compound & case & method & remark & total electron ionization cross section at 8 eV [Å²] & total electron ionization cross section at 10 eV [Å²] & total electron ionization cross section at 12 eV [Å²] & total electron ionization cross section at 15 eV [Å²] & total electron ionization cross section at 20 eV [Å²] & total electron ionization cross section at 30 eV [Å²] \\
\hline
gaseous Ag(Me-amd) & name: (N,N'-dimethylacetamidinato)silver & binary-encounter-Bethe (BEB) theory on Hartree-Fock orbitals with an ωB97M-V threshold & not checked against measurements; Hartree-Fock's electronic state may differ from DFT's & 0.322 & 0.884 & 1.80 & 3.51 & 7.75 & 13.9 \\